With rSCAN, we obtain for SnSi₃Ge₄ [P3m1] (at 1 GPa) an electronic DOS in a window of about ±0.2 eV centered on the Fermi energy of 0.075 states/eV per atom.